{"formula": "Sn3Se4", "sg": "C2/m", "case": "(110) surface, 11.5 Å film", "xc": "HSE06", "calculated minimum direct band gap [eV]": 0.283}
{"formula": "φ-AgIn2", "sg": "I4/mcm", "case": "Mo substituting for In, 1 in 16", "xc": "HSE06", "density of states N(E) averaged over approximately EF ± 0.4 eV [states/eV per atom]": 0.356, "electron spin polarization in an energy window around EF [%]": -2.26, "cell spin magnetic moment [Bohr magnetons]": 3.351, "largest local spin magnetic moment μ_spin [Bohr magnetons]": 3.223}